L21 ScCu2In was studied in r2SCAN+rVV10, where its enthalpy of formation equals -0.36 eV/atom. NaCu2Te2 [P-3m1] was studied in optB86b-vdW, where its enthalpy of formation equals -0.30 eV/atom.